DFT results

Pb6S6Se3Sn4Te in Cm, no. 8 by PET-MAD-S 1.6 (machine-learned potential) → volume per atom 27.7 Å3/atom
AuZn2Zr in F-43m, no. 216, (110) surface, film thickness 11.4 Å by DFT (PBEsol) → vacuum work function 4.37 eV
RhPt2Zn, (100) film, about 8 Å thick ({110} on the underlying tetragonal axes), with Ir for the outermost Pt by hybrid DFT (HSE06) → calculated band gap 0.00 eV
BCdLiO3 in P-1, no. 2, (110) surface, film thickness 4.4 Å by HSEsol → calculated band gap 4.05 eV
hcp Er by PBEsol+SOC → near-Fermi-level density of states (DOS, window half-width ≈ 0.2 eV) 7.417 states/eV per atom, largest atomic spin magnetic moment 2.249 Bohr magnetons, largest absolute orbital contribution to an atom's magnetic moment 3.224 Bohr magnetons [experiment: ordered moment = 9 μB (hcp, for Er, neutron diffraction)]
GdTaO4 in P2/c, C substituting for O (3-fold site), 6.25% C by hybrid DFT (HSE06) → calculated HOMO-LUMO gap 2.487 eV, net spin magnetic moment per cell 30 Bohr magnetons, largest atomic spin magnetic moment 6.965 Bohr magnetons
LuNbO6Sr2 in P21/c, no. 14, (010) surface, film thickness 11.6 Å by hybrid DFT (HSE06) → mean nearest-neighbour distance 2.069 Å, film thickness (nucleus to nucleus) 10.68 Å, minimum distance between any two atoms 1.834 Å
Ca4La in R-3m, no. 166 by DFT (r2SCAN) → near-Fermi-level density of states (DOS, window half-width ≈ 0.2 eV) 1.451 states/eV per atom
RuY8 in P-62m, no. 189, neutral interstitial helium (He_i), 27-atom simulation cell by DFT (r2SCAN) → displacement d_max of the most displaced host atom 0.554 Å
Au2MgSc, film, in (110) orientation,, thickness ≈ 9 Å by mBEEF → vacuum work function 3.88 eV
TiAl3-type Pd3In in I4/mmm, Pb substituting for Pd (site 2 of 2), 1 in 24 by hybrid DFT (HSE06) → near-Fermi-level density of states (DOS, window half-width ≈ 0.4 eV) 0.290 states/eV per atom
BZrN2Cl in I-4m2 by DFT-LDA (remark: doubtful: it includes the strain energy of another functional's geometry) → formation energy per atom -1.40 eV per atom
Mg2MnS6Sc2 in C2/m, no. 12, (110) surface, film thickness 5.2 Å by DFT (r2SCAN) → ionization potential 5.23 eV
beta-cristobalite O2Si in I-42d, no. 122, iron on the silicon site (FeSi), substitution level 1/8 by HLE16 → net spin magnetic moment per cell 4.001 Bohr magnetons, largest atomic spin magnetic moment 3.526 Bohr magnetons
LaRuSn in C2/m, no. 12, (001) surface, film thickness 9.9 Å by DFT (r2SCAN) → mean nearest-neighbour distance 2.505 Å, film thickness (nucleus to nucleus) 8.239 Å, minimum distance between any two atoms 2.373 Å
Bi2SnZr6 in P-62m, no. 189 by hybrid DFT (HSE06) → calculated band gap 0.00 eV